Simulation summary

clean Si(001)-2×1, band of the antisymmetric C-H stretch of CH3 bonded to Si (2 modes per cell) at the reacting site after the step SiH3CH3(g) → SiH2CH3* + H* (at neighbouring atoms of two dimers in one row (bare Ge and bare Ge)), 2.4 nm² cell | rev-vdW-DF2 (remark: the product may have lower forms) | harmonic wavenumber (intensity-weighted mean): 3005 cm-1
gas-phase ion-pair formation e⁻ + nPrSH → CH3CH2CH2S⁺ (rearranged) + H⁻ + e⁻, parent molecule: 1-propanethiol | B2GP-PLYP-D3(BJ)//ωB97X-D3(BJ) (remark: not checked against measurements) | thermochemical threshold energy at 0 K: 10.00 eV
amorphous phosphosilicate with a 1:8 phosphorus-to-silicon atom ratio (represented by Si32P4O74), one Ar atom, most favorable site in one cell, center to nearest glass atom 2.88 Å before insertion, shortest contact after insertion 2.95 Å for Ar–O | rev-vdW-DF2 on r2SCAN+rVV10 geometries (remark: not checked against measurements; the glass is a bond-switching model) | solution energy (from the free gas, negative if bound): 0.00 eV
amorphous Ga-Zn oxide (Ga:Zn = 1:1), O atom (bonded to 2 Ga and 2 Zn; to 1 Ga and 2 Zn without the defect; 3.69 Å from the defect) at an O vacancy (charge +2; the missing O was bonded to 1 Ga and 2 Zn; nearest metals Ga at 1.8 Å, Zn at 2.1 Å, Zn at 2.2 Å, Ga at 3.2 Å and Zn at 3.5 Å) | r2SCAN (remark: such values missed their lab check; a learned potential made the glass) | quadrupole coupling C_Q of ¹⁷O: -3.88 MHz | field-gradient asymmetry η: 0.86
gaseous VOCl⁺, cation of: chlorooxovanadium | ωB97M-V//ωB97X-D3(BJ) | ground-state spin multiplicity: 2
O–H⁺ bonded proton at the (110)-plane 180° domain wall in Pca2₁ orthorhombic Hf0.5Zr0.5O2, with the tetragonal pattern reversed and the polar layers in register, cations ordered in planes that alternate along c, charge +1, defect at (0.25, 0.25, 0.25) of the non-polar parent's cell, 4-fold O site, one defect per 74 Å² of wall, wall moving with oxygen crossing the cation plane | PBEsol on r2SCAN+rVV10 geometries (remark: not checked against measurements; depends on the cell's width) | barrier for the same area of wall without the defect: 0.256 eV
loss of CO from Co(CO)2(NO) to give Co(CO)(NO) in the gas phase | B2GP-PLYP-D3(BJ)//ωB97X-D3(BJ) (remark: not checked against measurements) | bond dissociation energy at 0 K: 1.43 eV
Cr-doped polar orthorhombic HfO2 (Pca2₁) with Cr on 6.25% of cation sites and charge-compensating vacancies on 1.56% of O sites, σ = 0, Hf30Cr2O63 SQS (one configuration), monodomain, direction 1 = longest axis, direction 3 = +P defined from the fluorite structure | r2SCAN+rVV10 (remark: not checked against measurements) | piezoelectric constant d33: -2.7 pm/V | piezoelectric constant d31: -2.2 pm/V | piezoelectric constant d32: -1.4 pm/V | piezoelectric constant d15: -3.0 pm/V | piezoelectric constant d24: 5.6 pm/V | piezoelectric constant d33,f of a clamped film (along c): -3.81 pm/V
cerium-doped ZrO2 in the polar Pca2_1 phase, Ce on 6.25% of cation sites, biaxially strained (-3%) (111) film, single Zr30Ce2O64 SQS, coherent polarization reversal, O-crossing path through Pbcm (cation planes traversed) | r2SCAN+rVV10 (remark: this method missed its lab check; real films switch at far lower fields) | intrinsic coercive field from the path's steepest slope (forward): 12.0 MV/cm | intrinsic coercive field from the path's steepest slope (backward): 11.1 MV/cm
homogeneous gas reaction IrCl3 + SiH3 → IrCl2 + SiH3Cl (abstraction route) | transition-state theory with Eckart tunneling on CCSD(T)//ωB97X-D3(BJ) (remark: not checked against measurements; in ωB97M-V at 300 °C it's limited by collisions, so only an upper bound; overstated, as the saddle lies below the reactants; strong spin-orbit coupling is left out; its basis overbinds saddles with such heavy atoms, so the barrier is probably too low) | log10 of the rate constant in cm³ molecule⁻¹ s⁻¹ (100 °C, high-pressure limit): -9.4 | log10 of the rate constant in cm³ molecule⁻¹ s⁻¹ (200 °C, high-pressure limit): -9.3 | log10 of the rate constant in cm³ molecule⁻¹ s⁻¹ (300 °C, high-pressure limit): -9.3 | log10 of the rate constant in cm³ molecule⁻¹ s⁻¹ (400 °C, high-pressure limit): -9.3
OH-terminated amorphous SiO2 (4.1 OH nm⁻²), Mo(CO)6 adsorbed on a full inhibitor layer of 2,2,6,6-tetramethyl-3,5-heptanedione (enol) (bound by Hthd + OH* → C11H19O2* + H2O; 1.4 per nm²), supercell area of 1.45 nm² | rev-vdW-DF2//r2SCAN+rVV10 (remark: not checked against measurements; one patch of a glass that a learned potential made; the reference layer relaxed to a lower form; the slab has a lower form) | molecular adsorption energy (negative if bound): -0.44 eV
NiAl (nickel monoaluminide) (Pm-3m), O diffusing interstitially, at the top of the highest barrier on the 3D diffusion pathway, 3 Al and 2 Ni neighboring O | r2SCAN | vibrational energy ħω of O in the fixed host (lower of two modes across the path): 56 meV | vibrational energy ħω of O in the fixed host (higher of two modes across the path): 74 meV
bixbyite indium sesquioxide (Ia-3), Se on the O site, charge +2, atom: In with 4 O at 2.06 to 2.14 Å and 1 Se at 2.45 Å, 2.4 Å from the defect | r2SCAN ΔSCF (remark: such values missed their lab check, which had only other elements) | core-level In 3d binding-energy shift (relative to the same site in the perfect crystal): 1.02 eV | core-level In 3d binding-energy shift (relative to the mean over In's sites in the perfect crystal): 1.03 eV | initial-state part of the In 3d shift (relative to the same site in the perfect crystal): 1.27 eV | final-state (screening) part of the In 3d shift (relative to the same site in the perfect crystal): -0.25 eV
amorphous carbon-doped silicon oxide (SiCOH) with a methyl/Si molar ratio of two thirds (represented by Si27C18O45H54), one H2 molecule, permeation bottleneck of one glass cell, within a ring comprising 13 silicon and 13 oxygen atoms, nearest atom of the undisturbed matrix 1.39 Å from the centre, shortest contact 2.20 Å, H to H | PBE0-D3(BJ) on r2SCAN+rVV10 geometries (remark: not checked against measurements; the glass is a bond-switching model) | barrier to permeation (highest point of the easiest path through the glass, relative to the free gas): 0.15 eV | barrier to diffusion (highest point of the easiest path through the glass, relative to the lowest site): 0.32 eV
*PH3 → *PH2 + *H on CoSi2(111) (Si-terminated) | harmonic transition-state theory on RPBE//rev-vdW-DF2 | log10 of the forward rate constant in s⁻¹ (200 °C): 4.2 | log10 of the forward rate constant in s⁻¹ (300 °C): 5.7 | log10 of the forward rate constant in s⁻¹ (400 °C): 6.9 | log10 of the backward rate constant in s⁻¹ (300 °C, per site at unit coverages): 4.1 | log10 of the reaction probability per collision from the gas (300 °C): -5.1
C interstitial in a TiN(001)/amorphous HfO2/TiN(001) stack containing 5.2 additional O per nm², 8.6×10¹³ cm⁻² in the outer plane of the electrode at interface 1 | HSE06 (remark: one site in one model; includes another atom's leaving its site; includes a wider rearrangement of the stack; only its sign was checked against measurements) | shift of the electron barrier (positive if the effective work function rises): -0.08 eV
Hf0.5Zr0.5O2 + 6.25 at.% Ga (cation basis), orthorhombic Pbca, antipolar, with 1.56% of O sites empty to balance the dopant charge, polar-phase (001) in-plane lattice, ε_∥ = +1%, this phase in its lowest-energy epitaxial orientation, single quasirandom Hf15Zr15Ga2O63 supercell | HSE06 on r2SCAN+rVV10 geometries (remark: not checked against measurements) | energy relative to the polar Pca21 film: 6.5 meV per formula unit
gas-phase ion-pair formation e⁻ + SiHEt3 → SiHEt2⁺ + C2H5⁻ + e⁻ | B2GP-PLYP-D3(BJ)//ωB97X-D3(BJ) (remark: not checked against measurements) | thermochemical threshold energy at 0 K: 10.47 eV
gaseous GaMe3(CO)⁺, doublet, cation of: carbonyltrimethylgallium | ωB97X-D3(BJ) | shortest Ga-C distance (center to ligand): 1.932 Å | longest Ga-C distance (center to ligand): 2.427 Å | smallest C-Ga-C angle: 92 degrees | largest C-Ga-C angle: 152 degrees
Mo (110), bare, reaction Hf(NMe2)4 → C8H23HfN4* + H* (by C-H scission; Hf(NMe2)4 = tetrakis(dimethylamido)hafnium) at a full inhibitor layer of acetylacetone (enol) (bound by Hacac → C5H7O2* + ½ H2; 3.3 per nm²), less one molecule per cell,, supercell area of 1.54 nm² | r2SCAN+rVV10 (remark: not checked against measurements; from a constrained structure, not a true saddle) | transition-state energy (relative to the separated reactants): 0.01 eV | activation barrier (from the adsorbed state): 0.84 eV | shift of the transition-state energy by the inhibitor (inhibited less uninhibited surface, each at its best site): 3.26 eV
C2H2 adsorbed on Ni-terminated δ-Ni2Si(100) (axes b < a < c) | detailed balance with unit sticking on r2SCAN+rVV10//rev-vdW-DF2 (remark: the same calculation in rev-vdW-DF2 missed its lab check on binding energies) | log10 of the desorption rate constant in s⁻¹ (200 °C): -7.4 | log10 of the desorption rate constant in s⁻¹ (300 °C): -3.1 | log10 of the desorption rate constant in s⁻¹ (400 °C): -0.1
Ti(OiPr)4 adsorbed on bare W(110), molecular adsorbate, areal density 0.67 nm⁻² | r2SCAN+rVV10 (remark: this method missed its lab check) | adsorption energy (negative if bound): -3.89 eV
hydrogen interstitial defect in a-Ga-Zn-O, Ga/Zn = 1/5, simulation cell of 150 atoms, sample ID 7, Fermi level at the conduction band bottom, energies vs. ½H2 | r2SCAN (remark: a learned potential made the glass; not checked against measurements; the trap may ionise in a larger cell; includes a lasting rearrangement of the glass) | formation energy at the most stable site (charge -1, as a hydroxyl beside two trapped electrons): 0.14 eV
amorphous In-Ga-Zn-O (In:Ga:Zn = 1:1:2), Ga atom (bonded to 4 O; 2.59 Å from the defect) at interstitial H (charge -1; as H on metal; nearest metals Ga at 1.6 Å, Zn at 2.1 Å, Ga at 2.6 Å, Zn at 2.7 Å and Ga at 3.1 Å) | LAK on r2SCAN geometries (remark: such values missed their lab check; a learned potential made the glass; usually not the lowest form at this charge) | quadrupole coupling C_Q of ⁷¹Ga: 25.5 MHz
ZnInGaO4 (IGZO) (R3m), F interstitial, ordered approximant, 1e20 defects/cc, each with charge -1, excl. free-carrier scattering, directional avg. | HSE06 (partly with r2SCAN force constants) + T-matrix and Boltzmann transport (remark: the same calculation in r2SCAN missed its lab check on dopants that give free carriers; the defect's scattering is probably a little low; the real, disordered material conducts heat much less well) | lattice thermal conductivity at 300 K (free paths limited by boundaries to 20 nm): 5.09 W/(m K) | lattice thermal conductivity at 300 K (free paths limited by boundaries to 100 nm): 8.76 W/(m K) | lattice thermal conductivity at 300 K (free paths limited by boundaries to 1000 nm): 14.7 W/(m K)
sulfur incorporated at one Si lattice site 0.5 Å beneath the Si-terminated (112) surface of MoSi2 (tetragonal) | RPBE on rescaled rev-vdW-DF2 geometries (remark: the same calculation in rev-vdW-DF2 missed its lab check on pure metals; metastable, as a structure with a displaced host atom lies lower) | substitution energy (S taken from gaseous H2S minus H2, Si returned to solid Si): 0.04 eV | segregation energy (from the like site 4.4 Å deep, negative if this site is favored): -1.40 eV
the aqueous conversion of [Cu(C3H5NO2S)(H2O)]⁻ (distorted T-shaped, singlet, ligand bound by 1 amine N and 1 thiol S) to [Cu(C3H6NO2S)(OH)]⁻ (linear, singlet, ligand bound by 1 thiol S, protonated at amine N), balanced by liquid water; ligand, in any protonation state: L-cysteinate | LC-ωPBE-D3(BJ)/SMD//B3LYP-D4 with no outer waters (remark: not checked against measurements) | standard Gibbs energy change at 25 °C: -2.2 kJ/mol
a-InGaO (In:Ga = 1:1), O atom (bonded to 3 In and 1 Ga; 3.05 Å from the defect) at an O vacancy holding one H (charge +1; as H on metal; the missing O was bonded to 4 In; nearest metals In at 2.2 Å, In at 2.3 Å, In at 2.4 Å, In at 2.5 Å and In at 3.7 Å) | HSE06 on r2SCAN geometries (remark: such values missed their lab check; a learned potential made the glass) | quadrupole coupling C_Q of ¹⁷O: 2.09 MHz
wurtzite GaN with 16.7% B on the cation sublattice, (0001) layer biaxially strained by +2%, one quasi-random Ga40B8N48 structure, one polar domain | LDA (remark: not checked against measurements) | piezoelectric constant e33: 1.05 C/m² | piezoelectric constant e31: 0.00 C/m² | piezoelectric constant e15: -0.05 C/m² | piezoelectric constant e31,f of a clamped film: -0.24 C/m²
the aqueous half-reaction [SnF3(H2O)3]⁺ + 2 e⁻ ⇌ [SnF3]⁻ + 3 H2O | PBE0-D3(BJ)/SMD//B3LYP-D4 with 12 explicit outer waters (remark: the method's mean absolute error on like measurements is 0.19 V) | standard reduction potential vs SHE: 0.19 V
solid Mo(C5H4tBu)2(S2), molecular crystal, space group P21/c, 4 formula units per primitive cell | rev-vdW-DF2 | density: 1.522 g/cm³ | lattice constant along the unique axis: 13.721 Å
amorphous In-Ga-Zn-O (In:Ga:Zn = 5:1:6), Ga atom (neighbours O at 1.81, 1.82 and 1.84 Å; H at 1.67 Å; nearest metal In at 3.12 Å; 1.66 Å from the defect) at an O vacancy holding two H (charge +2; as one H on metal and a hydroxyl; the missing O was bonded to 2 In and 1 Ga; nearest metals Ga at 1.7 Å, In at 2.1 Å, Zn at 3.2 Å, In at 3.3 Å and Zn at 3.4 Å) | LAK on r2SCAN geometries (remark: such values missed their lab check; a learned potential made the glass) | quadrupole coupling C_Q of ⁷¹Ga: 16.5 MHz | field-gradient asymmetry η: 0.65